crystal  theory  RA [fΩ m²]
a Σ9(221) grain boundary in Cu with S in hole 1  LDA (CP2K, on a learned potential's structure, grid ry: 600, mesh ang: 28, transmission mesh ang: 130)  0.709
Σ3(111) GB in Mo with C segregated to the small-volume substitutional site  r2SCAN (CP2K, on a learned potential's structure, mesh ang: 28, transmission mesh ang: 130)  1.185
a Σ17(530) grain boundary in Mo with O for its roomy atom  LDA (CP2K, on a learned potential's structure, mesh ang: 28, transmission mesh ang: 130)  1.112
a Σ11(113) grain boundary in Mo with S in hole 2  r2SCAN (our DFT code, on a learned potential's structure)  1.037
a Σ11(113) grain boundary in Ir with Si in hole 1 and B in hole 2 and B in hole 3, in a 2-fold cell  r2SCAN (CP2K, on a learned potential's structure, mesh ang: 28, transmission mesh ang: 130)  1.059
(101̄3) GB in Ru (model 2)  LDA (CP2K, unrelaxed, basis: double-ζ polarised, f shell: True, mesh ang: 28, transmission mesh ang: 260)  0.512
Σ5 (310) coincidence site lattice (CSL) boundary in Cu  r2SCAN (CP2K, on a learned potential's structure, mesh ang: 28, transmission mesh ang: 130)  0.151
O-decorated Ru (101̄3) grain boundary (interstitial sites 1 and 3 occupied)  r2SCAN (CP2K, on a learned potential's structure, mesh ang: 28, transmission mesh ang: 130)  0.857
Σ19(116) grain boundary in Cu with substitutional O at the tight site  LDA (SIESTA, on a learned potential's structure, single-ζ)  0.36
Σ11(113) Cu grain boundary with C segregated to interstitial site 2  r2SCAN (CP2K, on a learned potential's structure, transmission mesh ang: 130)  0.8
Σ13(510) boundary in tungsten with carbon occupying interstice 1 and silicon replacing the host atom at the loose site  LDA (SIESTA, on a learned potential's structure, single-ζ, mesh ang: 28, transmission mesh ang: 130)  1.206
Mo Σ5(310) GB with interstitial O (site 3) and with C and O substituting for Mo at the large- and small-volume sites, respectively  r2SCAN (CP2K, on a learned potential's structure, mesh ang: 28, transmission mesh ang: 130)  2.373
a (10-13) grain boundary in Ru with O in hole 1 and N for its tight atom  r2SCAN (CP2K, on a learned potential's structure, mesh ang: 28, transmission mesh ang: 130)  0.588
(112̄2) grain boundary in ruthenium where S occupies void 1 and O occupies void 3  r2SCAN (CP2K, on a learned potential's structure, mesh ang: 28, transmission mesh ang: 130)  0.849
Rh Σ9(221) grain boundary with B, N and S at interstitial sites 1, 2 and 3 respectively  r2SCAN (CP2K, on a learned potential's structure, mesh ang: 28, transmission mesh ang: 130)  0.787
Ru (101̄2) grain boundary with C at interstitial site 1  r2SCAN (our DFT code, on a learned potential's structure, mesh ang: 28, transmission mesh ang: 130)  0.668
Σ11(332) tungsten grain boundary co-doped with boron and oxygen at interstitial positions 2 and 3 respectively and with phosphorus substituting on its largest-volume host site  LDA (CP2K, on a learned potential's structure, grid ry: 600, mesh ang: 28, transmission mesh ang: 130)  1.561
Σ11(332) tungsten grain boundary co-doped with boron and nitrogen at interstitial positions 2 and 3 respectively and with silicon substituting on its largest-volume host site  LDA (CP2K, on a learned potential's structure, grid ry: 600, mesh ang: 28, transmission mesh ang: 130)  2.023
a (10-11) grain boundary in Ru with S for its roomy atom  r2SCAN (CP2K, on a learned potential's structure, mesh ang: 28, transmission mesh ang: 130)  0.618
Ru (101̄3) grain boundary with O at interstitial site 1, substitutional C at the loose site and substitutional S at the tight site  r2SCAN (CP2K, on a learned potential's structure, mesh ang: 28, transmission mesh ang: 130)  1.288
a Σ11(113) grain boundary in Mo with its roomy atom taken out and its tight atom taken out  LDA (SIESTA, on a learned potential's structure, single-ζ, mesh ang: 28, reach ang: 10, transmission mesh ang: 130)  0.775
Σ11(113) Rh grain boundary with B segregated to interstitial site 1  LDA (SIESTA, on a learned potential's structure, basis: double-ζ polarised, mesh ang: 28, transmission mesh ang: 130)  0.351
Σ9(114) Mo GB co-doped with S and O at interstitial positions 1 and 3, respectively, and another S replacing the Mo atom with the small local volume  r2SCAN (CP2K, on a learned potential's structure, mesh ang: 28, transmission mesh ang: 130)  1.927
Σ3(111) CSL boundary in W hosting fluorine in interstitial void no. 1  r2SCAN (our DFT code, on a learned potential's structure, lead ang: 30, mesh ang: 30, transmission mesh ang: 130)  1.586
Σ9(114) grain boundary in Mo with C in hole 1 and C in hole 3 and S for its tight atom  LDA (SIESTA, on a learned potential's structure, single-ζ)  1.336
Σ11(332) grain boundary in Cu with S in hole 1 and C in hole 3 and its roomy atom taken out and S for its tight atom  LDA (CP2K, on a learned potential's structure, mesh ang: 28, transmission mesh ang: 130)  1.032
Mo Σ7(123) GB + P_i (site 1)  r2SCAN (CP2K, on a learned potential's structure, mesh ang: 28, transmission mesh ang: 130)  0.992